Computed values

crystal; system; theory; remark; ⁶⁹Ga isotropic hyperfine coupling [MHz]; anisotropic part (A∥ − a_iso)/2 of the ⁶⁹Ga hyperfine interaction [MHz]
wurtzite gallium mononitride; (As(N) + Fᵢ) complex, charge 0, spin 1/2, about Cs symmetry, nucleus: Ga with 3 N at 1.93 to 1.95 Å, 1 F at 2.15 Å and 1 As at 2.40 Å, 2.4 Å from the atom with the most spin; DFT-HSE06; "this charge is never the stable one; the isotropic part lacks core polarization"; 33.5; 22.0